Calculated properties

We ran r2SCAN+rVV10 on a surface Al atom (bonded to 6 Ru and 3 Al, and to O of the adsorbate; level with the adsorbate-free surface's top heavy atom) beside adsorbed atomic O on bare RuAl(110) (coverage 1.00 per nm²) and found that its distance from Al to its nearest bonded Ru neighbour is 2.49 Å, its length of the longest aluminum–ruthenium bond is 2.76 Å, its shortest Al–Al bond is 2.86 Å, its largest bond length d(Al–Al) is 2.98 Å and its Al(surface)-O(adsorbate) bond distance is 1.79 Å.